Simulation summary

Task: estimate the PBEsol on r2SCAN+rVV10 geometries result for the short-circuited Ir/o-Hf0.5Zr0.5O2/Ir heterostructure (polar Pca2_1 phase, all layers (111)-oriented) (6 cation planes thick, ordered alloy, fcc Ir strained to fit the film, abrupt single-domain model, polarization counted from cubic fluorite, with 1 O added for each outermost cation at its top interface, polarized toward the top interface) (remark: not checked against measurements).
Answer: out-of-plane E-field in the film (negative if depolarizing) 5.6 MV/cm

Q: What does PBE0-D3(BJ)//ωB97X-D3(BJ) give for the formation of Sn(CH2)(CH3)3 and HF from Sn(CH3)4 and a free F atom via gas-phase abstraction?
A: The ΔH_rxn at 298 K is -132.5 kJ/mol.